Calculated properties

Task: estimate the HSE06 on r²SCAN geometries result for a Ga atom (neighbours O at 1.77, 1.83, 1.85 and 2.10 Å; nearest metal Ga at 2.79 Å; 2.94 Å from the defect) at an O vacancy (charge +2; the missing O was bonded to 3 Ga; nearest metals Ga at 2.3 Å, Ga at 2.3 Å, Ga at 2.9 Å, Zn at 3.0 Å and Ga at 3.0 Å) in amorphous In-Ga-Zn-O (In:Ga:Zn = 1:4:1) (remark: such values missed their lab check; a learned potential made the glass; includes a lasting rearrangement of the glass).
Answer: ⁷¹Ga C_Q 36.7 MHz and quadrupolar asymmetry 0.75

Q: What does DFT-HSE06 give for the Ar interstitial (Ar_i) in magnesium aluminate spinel?
A: The Ar–Mg nearest-neighbour bond length for charge +2 is 2.50 Å, the Ar–Mg nearest-neighbour bond length for charge +1 is 2.46 Å and the Ar–Mg nearest-neighbour bond length for charge 0 is 2.40 Å.